Computed values

* ZnO, K diffusing interstitially, path: the lowest for long-range travel within one plane, charge +1: HSE06 hybrid DFT (remark: a rival form or path lies close; not checked against measurements) lowest principal value of the migration dipole tensor, P_saddle − ⟨P_ground⟩ with the ground state averaged over its orientations (positive when it dilates the lattice) 1.7 eV, intermediate principal component of the activation elastic dipole, saddle point minus orientation-averaged ground state (positive if it expands the crystal) 5.3 eV, largest principal value of the saddle-point elastic dipole tensor relative to the orientationally averaged ground-state dipole tensor (positive for lattice expansion) 6.1 eV
* α-CaF2, Ca-vacancy-assisted migration of Ca-site Cu, path: the lowest for long-range travel, charge -2: HSE06 hybrid DFT (remark: a rival form or path lies close; the supercell may bias an open shell's anisotropy; not checked against measurements) lowest principal value of the migration dipole tensor, P_saddle − ⟨P_ground⟩ with the ground state averaged over its orientations (positive when it dilates the lattice) -0.9 eV, intermediate principal component of the activation elastic dipole, saddle point minus orientation-averaged ground state (positive if it expands the crystal) 5.5 eV, largest principal value of the saddle-point elastic dipole tensor relative to the orientationally averaged ground-state dipole tensor (positive for lattice expansion) 13.8 eV